hexagonal CuPd₃SrB (space group P6/mmm), neutral vacant Cu site (VCu), 36 atoms per supercell; HSE12s; density of states within about 0.4 eV of the Fermi level: 0.252 states/eV per atom
Hf2MnO3 (space group P-62c); SOGGA11; density of states within about 0.4 eV of the Fermi level: 0.319 states/eV per atom; largest spin moment on one atom: 3.619 μB; energy of mixing from HfO and MnO in the P-62m structure: -48.08 meV/atom
Sc3CoCu2 (space group Cmmm); PBEsol; density of states within about 0.4 eV of the Fermi level: 0.705 states/eV per atom; spin polarisation near the Fermi level: 0.36 %; shear modulus (Hill average): 42.43 GPa; Young's modulus (Hill average): 112.4 GPa; largest spin moment on one atom: 0.279 μB; Poisson's ratio (Hill average): 0.325
hexagonal W₅Nb₂C₇ (space group P-6m2); rev-vdW-DF2; density of states within about 0.4 eV of the Fermi level: 0.353 states/eV per atom
orthorhombic Ni₅Ir₅La₂ (space group Pmmm), Ag-on-Ir substitution (AgIr) (next to 4 Ir and 4 Ni), Ag doping level: 20%; r2SCAN-L; density of states within about 0.4 eV of the Fermi level: 1.040 states/eV per atom
rocksalt TiN (space group Fm-3m); PBEsol; density of states within about 0.4 eV of the Fermi level: 0.401 states/eV per atom; shear modulus (Hill average): 198.6 GPa; Young's modulus (Hill average): 488.2 GPa; elastic constant C11: 634.8 GPa; elastic constant C12: 133.2 GPa; elastic constant C44: 169.8 GPa [experiment: shear modulus 173 GPa (Brillouin scattering), Young's modulus 343 GPa, C11 625 GPa (cubic), C12 165 GPa (cubic), C44 163 GPa (cubic)]
orthorhombic SnGa₂Ti₅ (space group Fmmm), neutral vacant Ti site (VTi) (site 1 of 3), 32 atoms per supercell; PBEsol; density of states within about 0.4 eV of the Fermi level: 1.185 states/eV per atom
monoclinic InY₆Te₅ (space group C2/m); LDA; density of states within about 0.4 eV of the Fermi level: 0.440 states/eV per atom
hexagonal Zr₃Nb₃GeSi₂ (space group P-62m); r2SCAN+rVV10; density of states within about 0.4 eV of the Fermi level: 0.582 states/eV per atom
LaScGa6 (space group P4/mmm); HSE06; density of states within about 0.4 eV of the Fermi level: 0.365 states/eV per atom
hexagonal SnLaMg (space group P6₃/mmc), neutral antisite Mg on the Sn sublattice (MgSn), 36 atoms per supercell; LDA; density of states within about 0.4 eV of the Fermi level: 0.533 states/eV per atom
6R-TaSe2 (space group R3m), N substituting for Se (site 3 of 4), 1 in 16; vdW-DF2; density of states within about 0.4 eV of the Fermi level: 0.554 states/eV per atom
B2 AlRu (space group Pm-3m); OFR2; density of states within about 0.4 eV of the Fermi level: 0.755 states/eV per atom
beta-WP₂, Al-on-W substitution (AlW), substituted fraction x = 1/12; TM; density of states within about 0.4 eV of the Fermi level: 0.222 states/eV per atom
trigonal Pd₂Si (space group P31m), In-on-Pd substitution (InPd) (11-fold site), substituted fraction x = 1/18; PBEsol; density of states within about 0.4 eV of the Fermi level: 0.200 states/eV per atom
cubic Cr₂Ta (space group Fd-3m); HSE12s; density of states within about 0.4 eV of the Fermi level: 0.617 states/eV per atom
L10 CuAu (space group P4/mmm); BEEF-vdW; density of states within about 0.4 eV of the Fermi level: 0.288 states/eV per atom
tetragonal SnIr₂Ti₂ (space group P4/mbm), neutral vacant Ir site (VIr), 30 atoms per supercell; r2SCAN; density of states within about 0.4 eV of the Fermi level: 0.482 states/eV per atom
Ba2Au3Sn4As (space group P-4m2), neutral Ba vacancy, 30-atom cell; HSE03; density of states within about 0.4 eV of the Fermi level: 0.403 states/eV per atom
tetragonal Al₄NiCo₃ (space group P4/mmm), Cu-on-Co substitution (CuCo) (site 2 of 2), substituted fraction x = 1/12; LDA; density of states within about 0.4 eV of the Fermi level: 0.518 states/eV per atom; largest spin moment on one atom: 0.001 μB
rhombohedral TiTl₂LiCl₆ (space group R-3), Pb-on-Tl substitution (PbTl), substituted fraction x = 1/8; r2SCAN (remark: doubtful: the run may have ended in a false, metastable or unconverged electronic or spin state); density of states within about 0.4 eV of the Fermi level: 0.225 states/eV per atom; spin polarisation near the Fermi level: 99.82 %; largest spin moment on one atom: 1.069 μB
AlB2-type VB₂; SCAN; density of states within about 0.4 eV of the Fermi level: 0.367 states/eV per atom
Pt3In2 (space group P63/mmc), Y substituting for Pt, 1 in 24; r2SCAN+SOC; density of states within about 0.4 eV of the Fermi level: 0.287 states/eV per atom
tetragonal ZnCu₃ (space group I4/mmm); r2SCAN; density of states within about 0.4 eV of the Fermi level: 0.272 states/eV per atom
hexagonal Sn₂RhIrMg₄ (space group P-6m2), neutral vacant Sn site (VSn) (next to 3 Rh), 32 atoms per supercell; r2SCAN; density of states within about 0.4 eV of the Fermi level: 0.418 states/eV per atom
cubic Mo₅Nb₃ (space group Im-3m), neutral vacant Nb site (VNb), 32 atoms per supercell; HSE06; density of states within about 0.4 eV of the Fermi level: 0.580 states/eV per atom
tetragonal ordered Sn₀.₅Ge₀.₅ (space group P-4m2); AM05; density of states within about 0.4 eV of the Fermi level: 0.132 states/eV per atom
tetragonal Ga₂Ru₂La (space group I4/mmm); r2SCAN; density of states within about 0.4 eV of the Fermi level: 0.734 states/eV per atom
tetragonal AuPd₉Mg₂ (space group P4/mmm), neutral antisite Au on the Mg sublattice (AuMg), 24 atoms per supercell; HSE06; density of states within about 0.4 eV of the Fermi level: 0.655 states/eV per atom
cubic GaCuGe (space group F-43m), Cd-on-Ga substitution (CdGa), substituted fraction x = 1/8; r2SCAN+rVV10; density of states within about 0.4 eV of the Fermi level: 0.319 states/eV per atom
tetragonal ordered Ba₀.₅Sr₁.₅CaTcO₆ (space group P-4); MS1; density of states within about 0.4 eV of the Fermi level: 0.541 states/eV per atom
PdIn (space group Pm-3m); PBEsol; density of states within about 0.4 eV of the Fermi level: 0.367 states/eV per atom